* the reaction CH3O* → CH3* + O* on Mo/N-terminated β-Mo2N(001): r2SCAN+rVV10//rev-vdW-DF2 (remark: the same calculation in rev-vdW-DF2 missed its lab check) forward barrier E<sub>a</sub>,fwd, referenced to the adsorbed reactant 1.52 eV
* single N-for-O substitution in an amorphous oxide with cation composition In:Ga:Zn = 1:2:1, site mean: HSE06 (relaxed in HSE06) (remark: a learned potential made the glass; not checked against measurements, and a related check on crystals missed) effective electron–electron correlation energy U 0.05 eV
* w-AlN with 6.25% Si and 2.08% compensating vacancies on the cation sublattice, (0001) film, biaxial strain ε = +3%, one Al<sub>44</sub>Si<sub>3</sub>N<sub>48</sub> quasirandom cell, no domain walls: DFT (LDA) (remark: not checked against measurements) piezoelectric stress constant e33 2.35 C/m², piezoelectric stress constant e31 -0.51 C/m², piezoelectric stress constant e15 -0.17 C/m², piezoelectric modulus e<sub>31</sub>,f of a laterally clamped film -1.45 C/m²
* aqueous cleavage of the B-O bond of B(OH)2-OSi(OH)3 (a cluster model of borosilicate glass) by HF2⁻ with NH4⁺, 3 extra explicit H2O, [preassociated etchant] = 1 M, associative mechanism: ωB97M-V/C-PCM//B3LYP-D4 (remark: this method missed its lab check; the change with temperature is unreliable) log₁₀(k<sub>TST</sub>/s⁻¹) per bond (80 °C, [preassociated etchant] = 1 M) 4.3
* O adatom on Ru(0001) precovered with 10.1 O atoms per nm², surface cell area 1.59 nm²: RPBE//rev-vdW-DF2 (remark: the same calculation in rev-vdW-DF2 missed its lab check on clean surfaces) formation energy w.r.t. H<sub>2</sub>O(g) + H<sub>2</sub>(g) 0.60 eV
* α-Al2O3 (R-3c), interstitial Pd: r2SCAN with HSE06 band edges (remark: a further charge may be stable; a lower state may be missing) q<sub>min</sub> (lowest stable charge state) -2 e
* gas-phase EI fragmentation pathway AuCl(N<sub>2</sub>) + e⁻ → Au(N<sub>2</sub>) + Cl⁺ + 2e⁻: CCSD(T)//ωB97X-D3(BJ) (remark: not checked against measurements; a ligand is only loosely held, with no true bond) E<sub>th</sub> (thermochemical, 0 K) 16.94 eV
* antiparallel bilayer of H-MoTe2 midway between AbA BaB and AbA CbC stacking, stacking order: bottom → top, anions: uppercase: rev-vdW-DF2 (remark: not checked against measurements; sensitive to the choice of valence shells) relative stacking energy (AbA BaB set to zero) 41.26 meV per unit cell, interlayer spacing d (between the facing atomic planes) 3.621 angstrom
* low-density amorphous InGaZnO<sub>4</sub> (5.53 g/cm³), O atom (bonded to 1 Ga and 3 Zn at 1.91 to 2.27 Å), defect-free quenched configuration #8: LAK on r2SCAN geometries (remark: such values missed their lab check; a learned potential made the glass; the sign means little, as η is near 1) C_Q(¹⁷O) -2.62 MHz
* bare (100) face of TiN, reaction Ru(dmbd)(CO)3 → Ru(dmbd)(CO)2* + CO* (Ru(dmbd)(CO)3 = tricarbonyl(2,3-dimethylbutadiene)ruthenium) at a full inhibitor layer of 3-hexyne (bound by hexyne → C6H9* + ½ H2; 2.8 per nm²), 1.78 nm² surface unit cell, gas-phase pressure of 10 Pa: transition-state theory on rev-vdW-DF2//r2SCAN+rVV10 (remark: not checked against measurements; an unconfirmed saddle; its electronic state is in doubt; with estimated vibrations) Arrhenius E<sub>a</sub> of the reaction from the adsorbed state at 250 °C 2.37 eV, log10 of the forward rate constant from the adsorbed state (s⁻¹) at 250 °C -9.7, log10 of the reverse rate constant in s⁻¹ at 250 °C 4.2, log10 of the one-way (forward) rate per site in s⁻¹ at 250 °C, with no reverse reaction -21.0
* e + SiCl<sub>2</sub>I<sub>2</sub> → I + SiCl<sub>2</sub>I+ + 2e (dissociative ionization, gas phase): B2GP-PLYP-D3(BJ)//ωB97X-D3(BJ) (remark: not checked against measurements) E<sub>th</sub> (thermochemical, 0 K) 10.54 eV
* HfZrO4 (Pc), interstitial H next to interstitial H, polar orthorhombic phase, Hf and Zr in alternate (001) planes, charge 0, C1 symmetry, local vibrational mode: the highest of 4, mainly a stretch of H-H: DFT (r2SCAN) proportion of the vibrational mode's kinetic energy carried by the other atom of the defect's H pair 0.51, kinetic energy distribution (KED) fraction for one of the two H atoms in the defect 0.49
* methylated amorphous SiO2 (a model of SiOCH), with 2.8 Si-CH3 and 1.4 OH per nm², bis(ethylcyclopentadienyl)ruthenium adsorbed on a full inhibitor layer of butyltrihydroxysilane (bound by Si(nBu)(OH)3 → SiC4H11O3* + H*; 2.8 per nm²), less one molecule per cell,, 1.45 nm² cell: optB88-vdW//r2SCAN+rVV10 (remark: not checked against measurements; one patch of a glass that a learned potential made; the slab may have a lower form) E<sub>ads</sub> of the molecule (negative = bound) -1.19 eV
* MgAlSi (Pnma), averaged over orientations, single crystal with fully diffuse surfaces: r2SCAN + a Boltzmann size-effect model (remark: not checked against measurements; its bulk resistivity comes from a calculation that missed its lab check) resistivity at 295 K for a film thickness of 5 nm 40.0 μΩ·cm, resistivity at 295 K for a film thickness of 10 nm 29.4 μΩ·cm, resistivity at 295 K for a film thickness of 20 nm 23.7 μΩ·cm, resistivity at 295 K for a film thickness of 50 nm 20.2 μΩ·cm
* CH<sub>2</sub>CCHC* dissociation to CHCCHC* + H* at the (111) surface of rhodium: harmonic transition-state theory on r2SCAN+rVV10//rev-vdW-DF2 (remark: the same calculation in rev-vdW-DF2 missed its lab check on barriers; the slab's lower magnetic state isn't used) decadic logarithm of the forward rate coefficient in s⁻¹ at 200 °C 7.0, decadic logarithm of the forward rate coefficient in s⁻¹ at 300 °C 8.1, decadic logarithm of the forward rate coefficient in s⁻¹ at 400 °C 8.9, log10 k<sub>b</sub> (s⁻¹ per site, unit coverages) at 300 °C 6.2
* tetragonal CuAl<sub>2</sub> (I4/mcm, no. 140), boron interstitial defect (B<sub>i</sub>), B<sub>2</sub>H<sub>6</sub> and H<sub>2</sub> partial pressures of 1 bar each, compound formation neglected: RPBE on rescaled r2SCAN geometries (remark: not checked against measurements) log10 of the equilibrium concentration of dissolved B in atoms per host atom at 100 °C -7.2